First-principles data

A Ga atom (bonded to 4 O; to 5 O without the defect; 2.39 Å from the defect) at an O vacancy holding two H (charge +2; as one H on metal and a hydroxyl; the missing O was bonded to 2 In and 2 Ga; nearest metals Ga at 1.8 Å, In at 2.0 Å, Ga at 2.4 Å, In at 2.6 Å and In at 3.7 Å) in amorphous InGaZnO4 cooled from the melt at 270 K/ps was studied in HSE06 on r2SCAN geometries (remark: such values missed their lab check; a learned potential made the glass), where its ⁷¹Ga quadrupolar coupling constant C_Q equals -12.9 MHz. Within rev-vdW-DF2//r2SCAN+rVV10, the etch step COF2(g) → COF (on 2 Si) + F (on 1 Si) (COF2 breaking its C-F bond) on clean silicon (100) surface with buckled Si-Si dimers and p(2×2) periodicity (1.18 nm² supercell) (remark: not checked against measurements) is found to have an intrinsic activation energy (relative to the adsorbed reactant) of 0.36 eV, a transition-state energy relative to the separated reactants of -1.09 eV and a transition-state energy relative to the final state, E_TS − E_FS of 1.81 eV. Within harmonic transition-state theory on RPBE//rev-vdW-DF2, RuH(PF2)(ads) → RuH(ads) + PF2(ads) on Ru(0001) is found to have a log10 of the forward rate constant in s⁻¹ at 200 °C of 8.0, a log10 of the forward rate constant in s⁻¹ at 300 °C of 8.9, a log10 of the forward rate constant in s⁻¹ at 400 °C of 9.5 and a log10 of the reverse rate coefficient in s⁻¹ per surface site at 300 °C, for unit coverages of the reacting species of 10.3. Within r2SCAN molecular dynamics, one impact of a neutral 25 eV Xe atom on monolayer of MoS2 (incident along the normal, on a line that passes 1.44 Å from S at the top and 1.89 Å from S at the top, slab at 0 K, depths below the host's highest atom, negative above it) (remark: one trajectory, not a mean) is found to have a slab kinetic energy at 308.3 fs of 5.94 eV. Within ωB97M-V/SMD//B3LYP-D4, the solution-phase reaction SiF(NHSiH3)3 + H2O2 → SiH3(NH2) + SiF(OOH)(NHSiH3)2 (solvent: water) (1 M undissociated species in pure water, implicit solvent only) (remark: checked against only a few measurements) is found to have a free energy of reaction ΔG_r (T = 25 °C) of -10.2 kJ/mol and an electronic energy of reaction of -5.3 kJ/mol. Within LAK on r2SCAN geometries, an O atom (bonded to 1 Ga and 3 Zn; 2.95 Å from the defect) at an O vacancy (charge 0; the missing O was bonded to 1 In and 2 Zn; nearest metals Zn at 1.6 Å, Zn at 1.7 Å, In at 1.9 Å, Zn at 3.0 Å and Zn at 3.0 Å) in amorphous multicomponent oxide with In, Ga and Zn cations in a mole ratio of 1:3:6 (remark: such values missed their lab check; a learned potential made the glass) is found to have a ¹⁷O quadrupolar coupling constant C_Q of 1.95 MHz. the isolated neutral V–Au diatomic system (lowest-energy state found, zero impact parameter, as a function of c.m. collision energy) was studied in scalar-relativistic PBE0 (remark: not checked against measurements), where its internuclear separation at closest approach for E = 1000 eV equals 0.644 Å and its internuclear separation at closest approach for E = 3000 eV equals 0.4612 Å. The etch step (*Ge)(*GeH)(*Si)SiH + Cl2(g) → (*Ge)(*Si)SiHCl + *GeHCl (Cl2 breaking the Si-Ge dimer bond) on Si0.5Ge0.5(100)-(2×1) with its dimer atoms each bearing one H (initial Si site coordination: 1 H at 1.49 Å + 1 Si at 2.36 Å + 2 Ge at 2.40/2.45 Å, A_cell = 1.22 nm²) was studied in RPBE//r2SCAN+rVV10 (remark: r2SCAN+rVV10 missed its lab check on barriers; a lower path may exist; one random arrangement of the alloy), where its intrinsic activation energy (relative to the adsorbed reactant) equals 0.33 eV, its transition-state energy relative to the separated reactants equals 0.43 eV, its transition-state energy relative to the final state, E_TS − E_FS equals 2.84 eV and its overall activation barrier (maximum energy increase from any state to a subsequent one) equals 0.43 eV. Within HISS, interstitial Cl in amorphous In-Ga-Zn oxide (In:Ga:Zn = 1:1:2) (at a site where it rests at charge -1 as a chloride ion, with Cl bonded to Zn at 2.29 Å, Zn at 2.46 Å, Fermi level at the conduction band minimum, against ½Cl2) (remark: a learned potential made the glass; not checked against measurements; one site in one model) is found to have an E^f (q = -1) of -1.27 eV. Within scalar-relativistic r2SCAN, an isolated pair of neutral He and Cu atoms (lowest electronic state found, classical scattering by the repulsive part of the potential, by centre-of-mass energy) (remark: not checked against measurements) is found to have a σ_m at 100 eV of 1.15 Å², a σ_m at 300 eV of 0.558 Å², a σ_m at 1000 eV of 0.225 Å² and a σ_m at 3000 eV of 0.0811 Å². Mode I cleavage on (110) in magnesium oxide (MgO) (Fm-3m) (cleaved between atomic layers 1.48 Å apart, each surface terminated by both Mg and O) was studied in HSE06 on r2SCAN geometries (remark: not checked against measurements), where its ideal work of separation to form two surfaces relaxed with (1×1) periodicity equals 4.80 J m⁻². The reaction Hf(NMe2)4 → Hf(NMe2)3* + NMe2* (Hf(NMe2)4 = tetrakis(dimethylamido)hafnium) on hydroxylated (-111) surface of monoclinic ZrO2, with 4.5 bridging OH groups per nm² (surface cell area 1.33 nm²) was studied in HSE06-D3(BJ)//r2SCAN+rVV10 (remark: not checked against measurements), where its reaction energy before product desorption, relative to the separated reactants equals -2.82 eV. MoCl5 adsorbed on monoclinic HfO2(-111) chlorinated to 2.3 Cl/nm² at terminal sites and 6.9 Cl/nm² at bridging sites (surface cell area 1.31 nm²) was studied in transition-state theory on optB88-vdW//r2SCAN+rVV10 (remark: not checked against measurements; includes the strain of a crowded layer), where its Arrhenius parameter E_a of molecular desorption at 250 °C equals 0.56 eV, its log10 of the rate constant for non-dissociative desorption in s⁻¹ at 150 °C equals 10.5, its log10 of the rate constant for non-dissociative desorption in s⁻¹ at 250 °C equals 11.8 and its log10 of the rate constant for non-dissociative desorption in s⁻¹ at 350 °C equals 12.6. Interstitial W in YAl3N4 (Cm) (an ordered alloy) was studied in r2SCAN meta-GGA (remark: this charge state isn't settled), where its nearest-neighbour distance d_NN of W (neighbour: N), charge +4 equals 1.87 Å, its nearest-neighbour distance d_NN of W (neighbour: N), charge 0 equals 1.83 Å and its nearest-neighbour distance d_NN of W (neighbour: N), charge -1 equals 1.87 Å. the dipolar dissociation (DD) channel e⁻ + CHFClI → F⁻ + [CHClI]⁺ + e⁻ (gas phase) was studied in PBE0-D3(BJ)//ωB97X-D3(BJ) (remark: not checked against measurements), where its thermochemical threshold at 0 K equals 9.23 eV. An In atom (bonded to 5 O; 3.76 Å from the defect) at an O vacancy holding one H (charge +1; as H on metal; the missing O was bonded to 3 In; nearest metals In at 2.0 Å, In at 2.5 Å, Zn at 2.8 Å, In at 2.9 Å and In at 3.3 Å) in amorphous multicomponent oxide with In, Ga and Zn cations in a mole ratio of 4:2:3 was studied in HSE06 on r2SCAN geometries (remark: such values missed their lab check, which had only other elements; a learned potential made the glass), where its ¹¹⁵In nuclear quadrupole coupling constant (C_Q) equals -260 MHz.